Calculated properties

C diffusion along the coincidence interface of Rh(111) with two sheets of graphene, matched at 13:16 surface cells, rotated by 13.9°, graphene strained by -1.6% and -1.6%; r²SCAN+rVV10 (remark: the same calculation in r2SCAN missed its lab check; an idealized interface); Q along [-101] (formation + migration): 0.81 eV; Q along [1-21] (formation + migration): 0.81 eV; minimum activation energy over directions, referenced to bulk diffusion: -0.87 eV; lowest grain-boundary diffusion activation energy relative to bulk, including the segregation energy: -1.32 eV